(100) LiF surface, ligand transfer F* + B(CH3)3 → CH3* + BF(CH3)2, which hands CH3 to a top Li atom (originally bonded to 5 F), 1.18 nm² supercell / r2SCAN+rVV10 (remark: the ligand ends on another atom) / C-Li distance in the product between the atoms that were meant to bond: 4.58 Å
formation of N2* and O* from N2O* on the Mo(110) slab with Cp preadsorbed at a surface density of 2.3 nm⁻², supercell area of 1.75 nm² / optB88-vdW//rev-vdW-DF2 (remark: the same calculation in rev-vdW-DF2 missed its lab check on clean surfaces' barriers) / reverse activation barrier from the separately adsorbed products: 2.92 eV / energy of the transition state relative to the gas-phase reactant: -3.33 eV
regular near-interface Si–Si bond in SiO2/Si0.75Ge0.25(001) (Si0.75Ge0.25 pseudomorphic to Si), 1.5 Å from interface 1 on the Si0.75Ge0.25 side, at a site with 1 O and 3 Si nearest neighbours / HISS (remark: one site in one model; one charge is only metastable; the same calculation in HSE06 missed its lab check) / transition level above valence band of Si0.75Ge0.25 (+2/0): -0.78 eV
aqueous conversion of [Zr(C6H6NO6)(OH)(H2O)3] (dodecahedral, singlet, ligand bound by 1 amine N and 3 carboxyl O) to [Zr(C6H6NO6)(OH)(H2O)2] (capped octahedral, singlet, ligand bound by 1 amine N and 3 carboxyl O), balanced by liquid water; ligand, in any protonation state: nitrilotriacetate / LC-ωPBE-D3(BJ)/SMD//B3LYP-D4 with no outer waters (remark: not checked against measurements) / standard Gibbs energy change at 25 °C: -5.8 kJ/mol
bare W(100) surface, one impact of a neutral 25 eV He atom, normal incidence, impact line 0.93 Å from a top W atom and 1.44 Å from another W atom 1.5 Å below the top, slab at 0 K, at peak force on the projectile / r2SCAN+rVV10 on r2SCAN geometries (remark: not checked against measurements; one trajectory, not a mean) / potential energy (relative to the slab at rest and the projectile far away): 21.87 eV
a-Al2O3/a-InGaZn4O7 stack, Ga atom (bonded to 4 O at 1.82 to 1.86 Å; 2.9 Å from the defect's centre; 0.5 Å into the amorphous InGaZn4O7 from the interface) at interstitial O (charge 0; 0.3 Å into the amorphous Al2O3 from the interface) in a stack / r2SCAN ΔSCF on HSE06 geometries (remark: atoms' shifts narrowly missed their lab check; one small model of the interface) / core-level Ga 2p binding-energy shift (relative to the same atom without the defect): 0.00 eV
wurtzite AlN with Y on 8.33% of the cation sites, (0001) film at 0% biaxial strain, one quasi-random Al44Y4N48 cell, lowest unconstrained path found for polarization reversal in 48 formula units / r2SCAN+rVV10 (remark: not checked against measurements) / switching barrier: 74.8 meV per formula unit
niobium disilicide (space group P6222), C40, tension ∥ [2-1-10], all other σij = 0 / r2SCAN (remark: this method missed its lab check) / ideal tensile strength (first peak of the true stress): 29.0 GPa / ratio of the ideal strength to the Young's modulus: 0.084
the aqueous cleavage of the Si-N bond of Si(CH3)(NH2)2-NHSiH3 (a cluster model of SiCN) by HF with HCl, 3 further explicit waters, etchant at 1 mol/L, its parts already together, associative path / PBE0-D3(BJ)/SMD//B3LYP-D4 (remark: this method missed its lab check) / Gibbs energy of the reactant complex relative to the separated reactants (25 °C): -43.9 kJ/mol / Gibbs energy of the first transition state relative to the separated reactants (Si-F forms, 25 °C): -21.7 kJ/mol / Gibbs energy of the first intermediate relative to the separated reactants (adduct, 25 °C): -99.3 kJ/mol / Gibbs energy of the second intermediate relative to the separated reactants (adduct, 25 °C): -51.0 kJ/mol / Gibbs energy of the third intermediate relative to the separated reactants (adduct, 25 °C): -79.6 kJ/mol / Gibbs energy of the product complex relative to the separated reactants (25 °C): -132.1 kJ/mol
germanium (space group Fd-3m), interstitial silver atom at a 90° Shockley partial dislocation, Burgers vector 1/6⟨112⟩, line along ⟨110⟩, glide plane (111), core structure: glide set, with the double-period reconstruction, one defect per 16.1 Å of line / r2SCAN / distance from Ag to its nearest atom (in the bulk, charge +1): 2.60 Å / Löwdin charge of Ag (in the bulk, charge +1): 0.84 e
Si dangling bond back-bonded to three C atoms near the interface of SiO2 on the polar (0001) and (000-1) faces of 4H-SiC, 0.8 Å into the 4H-SiC from interface 1, the Si face, (0001), of 4H-SiC against SiO2, total charge 0, reaction: Si• + H2S → Si-SH + H / r2SCAN + transition-state theory with a kT/h prefactor (remark: one path at one site in one model; more than one step, with one saddle converged; not checked against measurements) / log10 of the zero-point-corrected forward rate per second (at 125 °C): -4.7 / log10 of the zero-point-corrected forward rate per second (at 400 °C): 2.7
reaction Ru(CH2CHCHCH2)(PhEt)(g) + 4 HCHO(g) → Ru(s) + 6 C2H2(g) + 4 CO(g) + 6 H2(g), PhEt: ethylbenzene / ωB97M(2) with measured sublimation enthalpies (remark: the same calculation in ωB97M-V missed its lab check) / reaction enthalpy at 298 K: 12.97 eV
splitting of surface-bound Co(CH2CHCH2)(CO)3 into surface-bound Co(CH2CHCH)(CO)3 and H on the Co/Si-terminated (100) face of CoSi already carrying 3.8 CO adsorbates per square nanometer, supercell area of 1.56 nm² / RPBE//rev-vdW-DF2 / activation barrier from the adsorbed reactant: 1.21 eV / reverse activation barrier from the separately adsorbed products: 1.53 eV / energy of the transition state relative to the gas-phase reactant: 1.25 eV
gaseous Mg(OiPr)2, name: diisopropoxomagnesium / binary-encounter-Bethe (BEB) theory on Hartree-Fock orbitals with an ωB97M-V threshold (remark: not checked against measurements) / electron energy at the peak of the ionization cross section: 78 eV
attack of HF2⁻ on SiF3-CH2Si(OH)3 (a cluster representing SiC or SiCO) with Si–C cleavage in water, 3 additional explicit water molecules, 1 M etchant, associative mechanism / ωB97M-V/SMD//B3LYP-D4 (remark: this method missed its lab check; the change with temperature is unreliable) / Gibbs energy barrier at 80 °C (largest rise from the reactants or any minimum reached first): 105.6 kJ/mol / log10 of the Eyring rate per bond in s⁻¹ (80 °C, 1 mol/L of etchant): -2.8
the reaction CH3CH2CH2CH3* → CH3CH2CH2CH2* + H* on Ir(100) / optB88-vdW//rev-vdW-DF2 (remark: not checked against measurements) / reaction energy (each species adsorbed separately): -0.29 eV
the gas-phase dissociative ionization e⁻ + MnCp(CO)2(N2) → Mn(CO)2(N2) + Cp⁺ + 2 e⁻ / PBE0-D3(BJ)//ωB97X-D3(BJ) (remark: the double hybrid and the other functionals disagree) / thermochemical threshold energy at 0 K: 12.26 eV
monoclinic zirconium dioxide (space group P21/c), substitutional Si on the Zr site complexed with substitutional Si on the Zr site (Si_Zr–Si_Zr), charge +1, spin 1/2, about C1 symmetry, nucleus: O with 1 O at 2.13 Å and 3 Zr at 2.16 to 2.21 Å, with the most spin / PBEsol on HSE06 geometries / isotropic ¹⁷O hyperfine coupling a: -52.4 MHz / axial ¹⁷O hyperfine coupling b (A∥ = a + 2b): -78.5 MHz / quadrupole coupling eQVzz/h of ¹⁷O: -6.52 MHz / net spin on the atom (in its Voronoi cell): 0.501 electrons
reaction Ir(CH2CHCH2)(CH2CCH2)* → Ir(CH2CHCH2)* + CH2CCH2* on Si-terminated IrSi(011) (axes b < a < c) precovered with 15.3 Si per nm², supercell area of 1.57 nm² / harmonic transition-state theory on r2SCAN+rVV10//rev-vdW-DF2 (remark: the same calculation in rev-vdW-DF2 missed its lab check on clean surfaces' barriers; the surface itself rearranges; the saddle has no imaginary mode on a rigid slab; the layer is metastable; the saddle is mainly another motion than the bond's breaking) / log10 of the forward rate constant in s⁻¹ (200 °C): -1.0 / log10 of the forward rate constant in s⁻¹ (300 °C): 1.4 / log10 of the forward rate constant in s⁻¹ (400 °C): 3.1
the aqueous cleavage of the Si-O bond of Si(NH2)2(OH)-OSiH3 (a cluster model of silicon oxynitride) by H2PO4⁻, 3 further explicit waters, etchant at 1 mol/L, associative path / PBE0-D3(BJ)/SMD//B3LYP-D4 (remark: this method missed its lab check; probably overstates the barrier, as another protonated group would leave first) / Gibbs energy barrier at 25 °C (largest rise from the reactants or any minimum reached first, even off the path): 62.8 kJ/mol / log10 of the Eyring rate per bond in s⁻¹ (25 °C, 1 mol/L of etchant): 1.8
an antiparallel bilayer of CdCl2 on ZrSe2 midway between AbC AcB and AbC BaC stacking, sites lettered from the bottom, anions in capitals, strained to a common lattice / optB86b-vdW (remark: not checked against measurements; sensitive to the choice of valence shells) / energy relative to AbC AcB stacking: 17.42 meV per unit cell / interlayer spacing between the facing atomic planes: 3.168 Å
Rh(acac)(cod)/N2H4 thermal ALD process for Rh on Rh(100), doses: 10 Pa for 2 s then 100 Pa for 10 s, with 5 s purges, acac: acetylacetonate, cod: 1,5-cyclooctadiene / a mean-field microkinetic model on rev-vdW-DF2 (worse than guessing on published processes) (remark: this model missed its lab check; the model has no sink for the precursor's carbon, so any that stays limits growth; self-limited growth) / net Rh growth per cycle (400 °C): 0.32 atoms/nm²
MoP (space group P-6m2), Be on P's site / RPBE on r2SCAN geometries (remark: not checked against measurements) / solution energy (against bulk Be and bulk P): 1.38 eV
Al(EtCp)Cl adsorbed on Al-terminated Ni2Al3(10-11) / rev-vdW-DF2 (remark: this method missed its lab check) / formation energy (against Al(s), CH4(g), HCl(g) and H2(g)): 4.15 eV